With LDA, we obtain for cubic rocksalt (B1) AlN with 4.17% erbium substitution on the cation sublattice (zero pressure, one Al46Er2N48 SQS) (remark: the same calculation in r2SCAN+rVV10 missed its lab check) an energy relative to the wurtzite phase of 219.3 meV per formula unit.